Simulation summary

Compound, Case, Theory, Energy of zero-point vibrations [eV]
gaseous SiH2(nPr)⁺, "singlet, cation of: dihydrido(propyl)silicon", ωB97X-D3(BJ), 3.024